Simulation summary

When MgScCuZn in F-43m is calculated with r2SCAN, the a-axis lattice constant is 6.437 Å. We ran r2SCAN on lead at the germanium position (PbGe) in tantalum digermanide in P3212 (1 of 18 replaced) and found that its a-axis lattice constant is 5.013 Å, its c lattice constant is 6.792 Å, its avg. dopant–NN distance (10 neighbors) is 2.892 Å and its ΔV_atom/V_atom is 2.497 %. We ran r2SCAN on Se substituting for Te in Y6ZnTe2 in P-62m (1 in 6) and found that its a-axis lattice constant is 8.360 Å, its c lattice constant is 4.069 Å, its avg. dopant–NN distance (9 neighbors) is 3.187 Å and its ΔV_atom/V_atom is -1.173 %. When Ta substituting for Nb (site 3 of 3) in Nb7Au in P4/mmm (1 in 28) is calculated with r2SCAN, the a-axis lattice constant is 6.525 Å, the c lattice constant is 3.362 Å, the avg. dopant–NN distance (14 neighbors) is 3.039 Å and the ΔV_atom/V_atom is -0.002 %. When Ag3Al5 in P-4m2 is calculated with r2SCAN, the a-axis lattice constant is 4.038 Å and the c lattice constant is 8.105 Å. We ran r2SCAN on Mo2Ru4CuAl in R-3m and found that its a-axis lattice constant is 4.279 Å, its c lattice constant is 20.97 Å, its density is 10.29 g/cc, its mean nearest-neighbour (NN) spacing is 2.592 Å and its minimum interatomic distance is 2.572 Å. We ran r2SCAN on F substituting for N in δ-WN in P-6m2 (12.5% F) and found that its a-axis lattice constant is 2.896 Å, its c lattice constant is 2.910 Å, its avg. dopant–NN distance (6 neighbors) is 2.375 Å and its ΔV_atom/V_atom is 3.795 %. We ran r2SCAN on Ga substituting for In (site 2 of 2) in In2Al3PAs4 in R3m (1 in 8) and found that its a-axis lattice constant is 4.089 Å, its c lattice constant is 50.21 Å, its avg. dopant–NN distance (4 neighbors) is 2.443 Å and its ΔV_atom/V_atom is -1.171 %. When cobalt at the silicon position (CoSi) in η-Fe5Si3 (1 of 12 replaced) is calculated with r2SCAN (remark: doubtful: the cells may differ in a second way, such as a distortion that only some of them made, so their differences needn't come from the stated change), the a-axis lattice constant is 6.726 Å, the c lattice constant is 4.657 Å, the avg. dopant–NN distance (11 neighbors) is 2.485 Å and the ΔV_atom/V_atom is 0.909 %. When Sn3GeSi12 in Cm is calculated with r2SCAN, the a-axis lattice constant is 13.27 Å, the lattice parameter b is 3.983 Å and the c lattice constant is 13.92 Å. We ran r2SCAN on Cu substituting for Mn in MnHg3Se4 in P-43m (1 in 4) and found that its a-axis lattice constant is 6.073 Å, its avg. dopant–NN distance (4 neighbors) is 2.402 Å and its ΔV_atom/V_atom is -1.656 %. When aluminum at the tin position (AlSn) (site 3 of 3) in Sn3Ge5 in Cm (1 of 12 replaced) is calculated with r2SCAN, the a-axis lattice constant is 15.79 Å, the lattice parameter b is 4.207 Å, the c lattice constant is 7.298 Å, the avg. dopant–NN distance (4 neighbors) is 2.547 Å and the ΔV_atom/V_atom is -1.405 %. When NbFe in Pm-3m is calculated with r2SCAN, the a-axis lattice constant is 3.081 Å, the density is 8.444 g/cc, the mean nearest-neighbour (NN) spacing is 2.668 Å and the mean separation ⟨d⟩ between iron and its 8 closest neighbors is 2.668 Å. We ran r2SCAN on tin at the vanadium position (Sn_V) in alpha-copper(II) orthovanadate in P-1 (1 of 4 replaced) and found that its a-axis lattice constant is 5.121 Å, its lattice parameter b is 5.488 Å, its c lattice constant is 6.514 Å, its avg. dopant–NN distance (4 neighbors) is 1.965 Å and its ΔV_atom/V_atom is 1.302 %. When Au5Ag in P-62m is calculated with r2SCAN, the a-axis lattice constant is 5.005 Å, the c lattice constant is 4.845 Å, the density is 17.27 g/cc, the mean nearest-neighbour (NN) spacing is 2.889 Å and the minimum interatomic distance is 2.889 Å. When silver at the antimony position (AgSb) (3-fold site) in Sb2AsS2 in C2/m (1 of 12 replaced) is calculated with r2SCAN+D3(BJ), the a-axis lattice constant is 10.96 Å, the lattice parameter b is 3.906 Å, the c lattice constant is 12.46 Å, the avg. dopant–NN distance (3 neighbors) is 2.649 Å and the ΔV_atom/V_atom is -1.327 %. When chlorine at the carbon position (ClC) in trinickel carbide in R-3c (Cl doping level: 25%) is calculated with r2SCAN, the a-axis lattice constant is 4.701 Å, the c lattice constant is 12.96 Å, the avg. dopant–NN distance (6 neighbors) is 2.159 Å and the ΔV_atom/V_atom is 7.831 %. When Ir substituting for Co (site 1 of 3) in Co6Pd in R-3m (4.17% Ir) is calculated with PBEsol, the a-axis lattice constant is 2.528 Å, the c lattice constant is 42.90 Å, the avg. dopant–NN distance (12 neighbors) is 2.520 Å and the ΔV_atom/V_atom is 1.416 %. When Pd2Au5Zn in Pbam is calculated with r2SCAN, the a-axis lattice constant is 5.737 Å, the lattice parameter b is 11.48 Å and the c lattice constant is 3.979 Å. When ScV2 in I4/mmm is calculated with r2SCAN, the a-axis lattice constant is 3.210 Å, the c lattice constant is 9.784 Å, the density is 4.838 g/cc, the mean nearest-neighbour (NN) spacing is 2.614 Å and the minimum interatomic distance is 2.460 Å. When zirconium at the niobium position (ZrNb) in Nb2Ge in I4/mcm (1 of 16 replaced) is calculated with r2SCAN, the a-axis lattice constant is 6.218 Å, the c lattice constant is 5.335 Å, the avg. dopant–NN distance (15 neighbors) is 3.109 Å and the ΔV_atom/V_atom is 0.933 %. In the lab, SnO (tP4, P4/nmm) shows a density of 6.45 g/cm³. We ran HSE06 on SnO in P212121 and found that its a-axis lattice constant is 5.027 Å, its lattice parameter b is 5.572 Å, its c lattice constant is 11.50 Å, its density is 5.558 g/cc, its mean nearest-neighbour (NN) spacing is 2.090 Å and its minimum interatomic distance is 2.086 Å. We ran r2SCAN on InAl7N8 in Pm and found that its a-axis lattice constant is 5.479 Å, its lattice parameter b is 3.153 Å and its c lattice constant is 10.19 Å. We ran PBEsol on MnCo4 in P-1 and found that its a-axis lattice constant is 2.423 Å, its lattice parameter b is 3.936 Å, its c lattice constant is 6.043 Å, its density is 8.963 g/cc, its mean nearest-neighbour (NN) spacing is 2.382 Å and its mean separation ⟨d⟩ between cobalt and its 8 closest neighbors is 2.412 Å.